Calculated properties

| Crystal | System | Method | Remark | Result |
|---|---|---|---|---|
| bare (-111) surface of monoclinic HfO2 | C atom (bonded to 3 H and N; one of 3 alike) of intact adsorbed NMe3, surface coverage 0.76 nm⁻² | PBEsol ΔSCF on r²SCAN+rVV10 geometries | not checked against measurements | core-level C 1s binding-energy shift (relative to C bonded to 3 H and N in gaseous NMe3) -0.09 eV |
| β-Si3N4(0001) surface with 6.0 OH and 6.0 NH groups per nm² | C atom (in C8H25N4Ti; bonded to 3 H and N; one of 8 alike) of reacted Ti(NMe2)4 (turned into C8H25N4Ti (with H from the slab, on O)), surface coverage 0.67 nm⁻² | HSE06 ΔSCF on r²SCAN+rVV10 geometries | not checked against measurements; the surface is metastable, as it has a lower form; other products may be lower | C 1s core-level shift referenced to C with 3 H neighbours and one N neighbour in Ti(NMe2)4 vapour, averaged over 8 such atoms -0.07 eV |